With DD-r2SCAN, we obtain for a F–Lu defect pair (F(O)–Lu(Hf)) in monoclinic hafnium oxide (on the O site with 3 Hf neighbours at a mean 2.08 Å, net spin 0 μB at charge 0 and 1 μB at charge -1) (remark: depends on the cell's size) a trap level Et − Ev (−/0) of 6.18 eV and a trap depth Ec − Et (−/0) of 0.40 eV.

Calculations on a polar Pca2_1 Hf0.5Zr0.5O2(001) slab between the V faces of two VN(111) electrodes shorted together (8 cation planes thick, ordered alloy, rock-salt VN strained to fit the film, abrupt single-domain model, polarization counted from cubic fluorite, polarized from bottom to top, with one O moved from the film's outermost layer into the electrode at the bottom interface, one per 79 Å², neutral cell) with PBEsol on r2SCAN+rVV10 geometries (remark: the same calculation in r2SCAN+rVV10 missed its lab check; an electrode reconstructed; the defect may be spread over several sites) yield an O transfer energy from the film into the electrode of 0.98 eV.

With DFT (r2SCAN), we obtain for S on C's site next to Si on C's site in 4H-SiC (P63mc) (4H polytype, charge 0, C1 symmetry, local vibrational mode: the highest of 3, in a phonon gap) a mode kinetic energy fraction on the defect Si of 0.48, an E_kin(atom)/E_kin(mode) for one Si at 2.13 Å from the defect Si of 0.14, a mode kinetic energy fraction on the largest contributor of the 3 Si neighbors 2.15 Å from the defect's Si of 0.12, a fraction of the mode's kinetic energy on one Si atom 2.15 Å from the defect Si (2nd largest among 3 such atoms) of 0.06, a weight in the mode's kinetic energy distribution (KED) of a single Si at 2.15 Å from the defect Si, 3rd highest of 3 such atoms of 0.05 and an angle between the c axis and the displacement of the defect Si atom of 62 °.

Calculations on an O atom (of a hydroxyl; neighbours Ga at 1.97 Å (which has 4 O), In at 2.21 Å (6 O), In at 2.42 Å (6 O); H at 0.995 Å; 1.0 Å from the defect) at interstitial H (charge +1; as a hydroxyl; nearest metals Ga at 2.3 Å, In at 2.6 Å, In at 2.6 Å, Ga at 2.7 Å and Ga at 2.7 Å) in amorphous In-Ga oxide (In:Ga = 1:2) with LAK with a full core hole on r2SCAN geometries (remark: such values missed their lab check; a learned potential made the glass) yield a shift in the O K-edge absorption threshold with respect to the same atom without the defect of 1.90 eV and a change in oxygen K-edge X-ray absorption centroid energy from that of the same atom without the defect of 1.11 eV.

With rev-vdW-DF2, we obtain for a single Fe adatom on diamond(111):H with every top C atom bearing one H (remark: the same calculation in r2SCAN+rVV10 missed its lab check on barriers) a surface migration energy by the hopping mechanism, easiest direction of 0.001 eV.

Calculations on an O atom (bonded to 1 In and 2 Ga at 1.84 to 2.24 Å) in amorphous phase of In-Ga-Zn-O with 1:4:1 cation stoichiometry (defect-free, quenched sample 8) with DFT (r2SCAN) (remark: such values missed their lab check; a learned potential made the glass) yield a ¹⁷O quadrupole coupling C_Q (eQV_zz/h) of 4.15 MHz and an asymmetry ηQ of the quadrupole coupling tensor of 0.24.

Calculations on a Ca–Ti defect pair (Ca(Al)–Ti(Al)) in wurtzite aluminum nitride (P63mc) (charge +1, spin 1/2, about C1 symmetry, nucleus: Al with 4 N at 1.85 to 1.90 Å, 1.9 Å from the atom with the most spin, the higher in isotropic coupling's size of 2 such) with r2SCAN on HSE06 geometries (remark: the isotropic part lacks core polarization) yield an isotropic hyperfine parameter a for ²⁷Al of -26.6 MHz and a ²⁷Al dipolar hyperfine coupling b (A∥ = a_iso + 2b) of 0.57 MHz.

Calculations on the reaction SiH3N(CH3)2* → N(CH3)2* + SiH3* on Si-terminated MnP-type RhSi(011) (axes b < a < c) precovered with 3.8 N(CH3)2 per nm² (1.58 nm² cell) with rev-vdW-DF2 (remark: this method missed its lab check on clean surfaces' barriers; the layer rearranges into a higher form than its reference, and a lower one may exist; only an estimate, as no saddle converged; it binds differently on the clean surface) yield a difference in gas-referenced transition-state energy between the covered and clean surfaces (covered − clean) of 0.99 eV.

With DFT (r2SCAN), we obtain for In on Al's site in AuAl2 (Fm-3m) (remark: not checked against measurements) a solution energy of In relative to bulk In and bulk Al of 0.63 eV.

With binary-encounter-Bethe (BEB) theory on G0W0 levels//ωB97X-D3(BJ), we obtain for gaseous ICl3 (name: iodine trichloride) (remark: not checked against measurements) a total cross section for ionization by electron impact at 12 eV of 0.481 Å², a total cross section for ionization by electron impact at 15 eV of 2.67 Å², a total cross section for ionization by electron impact at 20 eV of 6.61 Å², a total cross section for ionization by electron impact at 30 eV of 11.6 Å², a total cross section for ionization by electron impact at 50 eV of 15.2 Å² and a total cross section for ionization by electron impact at 70 eV of 15.5 Å².

Calculations on the (101) surface of RuO2 (P42/mnm) (rutile-type structure, 15.3 Å slab, relaxed in the 1×1 cell, cut between atomic planes 0.99 Å apart, with O outermost on both sides, for the O atom 2.49 Å below the outermost atom) with DFT (r2SCAN) yield an out-of-plane displacement Δz from the bulk site (positive outward) of -0.01 Å, an in-plane displacement from the bulk position of 0.01 Å, a net Bader charge of -0.87 e and a d_min(O-Ru) of 1.921 Å.

With PBE0-D3(BJ)/SMD//B3LYP-D4, we obtain for Sn–O bond cleavage in Sn(OH)-OSnOH (a cluster model of SnO) by HF together with H3O⁺ in aqueous solution (3 further explicit waters, etchant at 1 mol/L, its parts already together, a path on which the metal first binds the new group) (remark: this method missed its lab check; includes the metal's uptake of water; the metal may hold too few waters; forms with a further bridge, which can be much lower, were left out) a Gibbs free energy of the reactant complex relative to the separated reactants at 25 °C of -125.6 kJ/mol, a G(TS1) − G(separated reactants) for Sn–F formation at 25 °C of -108.6 kJ/mol, a ΔG(INT) relative to isolated reactants (bond unbroken, new metal-bound group other than H₂O, T = 25 °C) of -155.5 kJ/mol and a G_rel of the product complex (25 °C, reference: infinitely separated reactants) of -134.9 kJ/mol.

Calculations on an In atom (neighbours O at 2.07, 2.08, 2.09 and 2.33 Å; nearest metal Ga at 2.94 Å; 2.96 Å from the defect) at an O vacancy holding one H (charge 0; as H on metal; the missing O was bonded to 1 In and 3 Zn; nearest metals Zn at 2.0 Å, Zn at 2.0 Å, In at 2.2 Å, Zn at 2.8 Å and In at 3.0 Å) in amorphous phase of In-Ga-Zn-O with 3:1:1 cation stoichiometry with HSE06 on r2SCAN geometries (remark: not checked against measurements; a learned potential made the glass; it may ionize in a larger cell; this method's Ga and In couplings were 30 to 70% too small in two measured radicals; the isotropic part lacks core polarization; this form is never the stable one in HSE06) yield an isotropic hyperfine constant A_iso of ¹¹⁵In of 2289 MHz, a principal value of A(¹¹⁵In) with the smallest magnitude of 2238 MHz, a ¹¹⁵In A-tensor principal value (middle by absolute value) of 2245 MHz and a principal value of A(¹¹⁵In) with the largest magnitude of 2384 MHz.

Calculations on the reaction Ti(acnac)* + Hacnac(g) → Ti(acnac)2* + H* (on O) (acnac = 4-iminopent-2-en-2-olate) at a top Ti atom (originally bonded to 5 O) on clean TiO2(110) (rutile) (1.15 nm² cell) with RPBE//r2SCAN+rVV10 (remark: not checked against measurements; a state may be metastable; crowded by its periodic images; sensitive to the slab's thickness) yield a ligand uptake energy (negative = exothermic) of 0.47 eV.

Calculations on the reaction Al(N(CH3)2)F* → AlF* + N(CH3)2* on Al-terminated Ni2Al3(10-11) with rev-vdW-DF2 (remark: this method puts whole depositions too far uphill) yield an energy of reaction with all species adsorbed separately of -0.21 eV.

Calculations on the reaction Co* + 2 F* + 2 CH4(g) → Co vacancy + Co(CH3)2(g) + 2 HF(g) at a top Co atom (originally bonded to 5 F) on CoF2 surface with (110) orientation (1.25 nm² cell) with r2SCAN+rVV10 (remark: this method missed its lab check on which materials etch) yield an overall reaction energy per atom removed of 7.44 eV.